r2SCAN predicts that an In atom (neighbours O at 2.01, 2.03, 2.05 and 2.14 Å; nearest metal Zn at 2.86 Å; 2.47 Å from the defect) at an O vacancy (charge +2; the missing O was bonded to 1 In, 1 Ga and 2 Zn; nearest metals Zn at 2.1 Å, Zn at 2.3 Å, In at 2.5 Å, Zn at 3.0 Å and Ga at 3.1 Å) in a-InGaZnO₄ (cooling rate 3 K/ps) (remark: such values missed their lab check, which had only other elements; a learned potential made the glass; includes a lasting rearrangement of the glass) has a ¹¹⁵In quadrupolar coupling constant C_Q of 266 MHz and a quadrupole asymmetry parameter η of 0.53.